Within r²SCAN, tetragonal LaNi2BiAs (P4/nmm) is found to have a DOS at EF of 0.39 per eV per atom.